compound; symmetry; system; theory; remark; result
CaGeBr4; C2/m; on the lattice of CaGeCl4; r2SCAN+rVV10; without LO-TO splitting; top zone-centre optical mode 261 cm⁻¹
K2PdH6; Fm-3m, #225; -; DFT (LDA); -; "lowest optical-branch frequency at the BZ center (negative for an imaginary mode) 124.1 cm⁻¹; mean clamped-ion dielectric constant 3.126; n∞ (orientational average) 1.768; birefringence n∥ − n⊥ relative to the optic axis 0.000"
ZnCd2HgSe4; Pmm2, #25; -; HSE12s; -; theoretical direct gap Eg,dir 1.228 eV
In4Se3S; R3m, #160; at p = 1 GPa; rVV10; -; cell volume per atom 28.8 Å³/atom
MgHg4STe4; I-4m2, #119; at p = 1.5 GPa; HISS+SOC; -; cell volume per atom 31.2 Å³/atom
CdZn3S2Se2; Amm2, #38; -; DFT-r2SCAN; -; effective mass of electrons 0.15 m0
Ti4Pt4Sn3Si; Amm2, #38; -; DFT-PBEsol; -; bulk modulus K 157 GPa
BaPtAu4; Cmmm; -; DFT-PBEsol; -; cell volume per atom 20.8 Å³/atom
Lu3InC6N12; R3, #146; -; DFT-HSE06; -; formation enthalpy -0.61 eV atom⁻¹
Cd3Zn2S4Se; R3m, #160; -1% axial strain in the [11-20] direction; DFT-HSE06; -; "c-axis lattice parameter 50.40 angstrom; ρ 4.719 g/cm³; mean nearest-neighbour distance 2.448 angstrom; d_min(Zn–first shell) 2.339 angstrom; maximum first-shell Zn–neighbour separation r_max 2.445 angstrom; mean transverse normal strain 0.315 %"
Ru2CoCu; R-3m, #166; -; AM05; doubtful: it includes the strain energy of another functional's geometry; formation enthalpy 0.25 eV atom⁻¹
Zr2Ga; P63/mmc, #194; -; GAM; -; average DOS within approximately ±0.2 eV of the Fermi level 0.959 states/eV per atom